DFT results

* ZrIrPdZn intermetallic (#216): r2SCAN NN Ir–Zn separation 2.75 Å, NN Zr–Ir separation 2.75 Å, NN Zr–Pd separation 2.75 Å
* Sc5Mg2Co2 intermetallic (#64): r2SCAN shortest Co–Co distance 2.15 Å, NN Sc–Co separation 2.60 Å, NN Sc–Mg separation 3.17 Å